First-principles data

a 4-layer stack of InSe in AbbA CaaC AccA CbbC stacking, sites lettered from the bottom, anions in capitals / rev-vdW-DF2 (remark: not checked against measurements; sensitive to the choice of valence shells) / layer-layer binding energy per vdW interface: 15.74 meV Å⁻²
a 3-layer stack of α-In2Se3-type In2S3 (fourfold side down) in AbBcA BaAcB AbBcA stacking, sites lettered from the bottom, anions in capitals / rev-vdW-DF2 (remark: not checked against measurements; rough, as the gap is nearly or fully closed; this method probably binds layers somewhat too strongly) / layer-layer binding energy per vdW interface: 17.45 meV Å⁻²